Q: What does optB88-vdW//rev-vdW-DF2 give for the reaction Ru(chd)(CO)3* → Ru(CO)3* + chd* on Ru(10-15) precovered with 5.9 CO per nm² (1.69 nm² cell, chd: 1,3-cyclohexadiene) (remark: the same calculation in rev-vdW-DF2 missed its lab check on clean surfaces' barriers; the barrier may be far too high, as the path may not begin at the reactant's lowest pose; any barrier to entering the layer is left out; DFT didn't follow the whole path)?
A: The E_TS relative to the gas-phase reactant is -2.39 eV.

Q: What does optB88-vdW//rev-vdW-DF2 give for the reaction Ir(CH2CHCH2)3* → Ir(CH2CHCH2)2* + CH2CHCH2* on Ir(111) precovered with 7.4 O per nm² (1.61 nm² cell) (remark: the same calculation in rev-vdW-DF2 missed its lab check on clean surfaces' barriers; any barrier to entering the layer is left out)?
A: The E_TS relative to the gas-phase reactant is -1.10 eV.

Q: What does RPBE//rev-vdW-DF2 give for CH3CH2I* dissociation to CH3CHI* + H* on C6H6/Mo(110) with 1.7 C6H6 species/nm² (supercell area of 1.75 nm²) (remark: any barrier to entering the layer is left out; only an estimate, as no saddle converged; a reactant or product has no intact minimum; further bonds break past the saddle)?
A: The E_TS relative to the gas-phase reactant is 0.44 eV.

Task: estimate the optB88-vdW//rev-vdW-DF2 result for the reaction Rh(EtCp)(cod)* → Rh(EtCp)* + cod* on Rh(111) precovered with 5.7 CO per nm² (1.57 nm² cell, cod: 1,5-cyclooctadiene) (remark: the same calculation in rev-vdW-DF2 missed its lab check on clean surfaces' barriers; the barrier may be too high, as the path starts above the reactants' lowest state; any barrier to entering the layer is left out; DFT didn't follow the whole path).
Answer: E_TS relative to the gas-phase reactant -0.91 eV